DFT results

PdSi₆₄ (P4̄3m); r²SCAN; electron DOS effective mass 0.82 m0; effective density of states at the conduction band edge at 300 K 1.9e+19 cm^-3; CB1–CB2 separation 0.12 eV; hole effective mass 0.35 m0; valence band DOS mass 1.9 m0; effective density of states in the valence band at 300 K 6.8e+19 cm^-3
RbLiUBr5 (C2/c); r²SCAN+U; electron DOS effective mass 2.4 m0; effective density of states at the conduction band edge at 300 K 9.4e+19 cm^-3; energy difference from the first conduction band to the next with the same spin 0.00 eV; energy of the opposite-spin conduction band minimum above the CBM 0.52 eV; hole effective mass 23 m0; valence band DOS mass 9.5 m0
LiCo₂F₆ (P4₂nm); r²SCAN+U; electron DOS effective mass 22 m0; effective density of states at the conduction band edge at 300 K 2.7e+21 cm^-3; energy difference from the first conduction band to the next with the same spin 0.21 eV; hole effective mass 25 m0; valence band DOS mass 15 m0; effective density of states in the valence band at 300 K 1.4e+21 cm^-3
Fe₂F₅·2H₂O (C2/c); r²SCAN+U; electron DOS effective mass 31 m0; effective density of states at the conduction band edge at 300 K 4.3e+21 cm^-3; energy difference from the first conduction band to the next with the same spin 0.02 eV; hole effective mass 42 m0; valence band DOS mass 22 m0; effective density of states in the valence band at 300 K 2.7e+21 cm^-3
Ba₂Pd(PO₄)₂ (C2/m); r²SCAN; electron DOS effective mass 11 m0; effective density of states at the conduction band edge at 300 K 8.8e+20 cm^-3; CB1–CB2 separation 3.31 eV; hole effective mass 4.7 m0; valence band DOS mass 11 m0; effective density of states in the valence band at 300 K 9.6e+20 cm^-3
In2O3 (C2/m); r²SCAN; electron DOS effective mass 0.19 m0; effective density of states at the conduction band edge at 300 K 2.1e+18 cm^-3; CB1–CB2 separation 3.64 eV; hole effective mass 4.9 m0; valence band DOS mass 9.1 m0; effective density of states in the valence band at 300 K 6.9e+20 cm^-3
Na₂TlCl₅ (Cmcm); r²SCAN+rVV10; electron DOS effective mass 0.69 m0; effective density of states at the conduction band edge at 300 K 1.4e+19 cm^-3; CB1–CB2 separation 0.42 eV; hole effective mass 1.1 m0; valence band DOS mass 4.3 m0; effective density of states in the valence band at 300 K 2.3e+20 cm^-3
Ce₂H₂BrCl₃ (P3m1); r²SCAN+rVV10; electron DOS effective mass 12 m0; effective density of states at the conduction band edge at 300 K 1.1e+21 cm^-3; energy difference from the first conduction band to the next with the same spin 0.04 eV; energy of the opposite-spin conduction band minimum above the CBM 0.83 eV; hole effective mass 28 m0; valence band DOS mass 15 m0
CuNiAlF₆ (P3̄1c); r²SCAN+U; electron DOS effective mass 38 m0; effective density of states at the conduction band edge at 300 K 5.8e+21 cm^-3; energy difference from the first conduction band to the next with the same spin 0.00 eV; hole effective mass 27 m0; valence band DOS mass 39 m0; effective density of states in the valence band at 300 K 6e+21 cm^-3
La₂GeBrCl (P3m1); r²SCAN+rVV10; electron DOS effective mass 1.2 m0; effective density of states at the conduction band edge at 300 K 3.2e+19 cm^-3; CB1–CB2 separation 1.64 eV; hole effective mass 2.0 m0; valence band DOS mass 4.8 m0; effective density of states in the valence band at 300 K 2.7e+20 cm^-3
Fe₂RuI₈ (C2/m); r²SCAN+U+rVV10; electron DOS effective mass 6.1 m0; effective density of states at the conduction band edge at 300 K 3.8e+20 cm^-3; energy difference from the first conduction band to the next with the same spin 0.10 eV; hole effective mass 3.3 m0; valence band DOS mass 3.0 m0; effective density of states in the valence band at 300 K 1.3e+20 cm^-3
CuNiF6 (R-3); r²SCAN+U; electron DOS effective mass 14 m0; effective density of states at the conduction band edge at 300 K 1.3e+21 cm^-3; energy difference from the first conduction band to the next with the same spin 1.34 eV; energy of the opposite-spin conduction band minimum above the CBM 0.33 eV; hole effective mass 9.8 m0; valence band DOS mass 12 m0